Computed values

WMo7 in P2/m; PBEsol; density of states within about 0.2 eV of the Fermi level 0.634 states/eV per atom
W3VCN3 in P3m1, No. 156, +2.25% shear, axes [11-20] and [1-100]; PBEsol; density of states within about 0.2 eV of the Fermi level 0.432 states/eV per atom; energy relative to the unstrained cell 3.884 meV/atom; shear stress 5.580 GPa
VTaC2 in P-6m2, No. 187, -1% strain applied along the [0001] axis; PBE; density of states within about 0.2 eV of the Fermi level 0.447 states/eV per atom; energy relative to the unstrained cell 1.074 meV/atom; uniaxial stress, positive in tension -3.394 GPa
ZnCoTe2 in P3m1, No. 156; PBEsol (remark: doubtful); density of states within about 0.2 eV of the Fermi level 0.664 states/eV per atom; spin polarisation near the Fermi level -36.15 %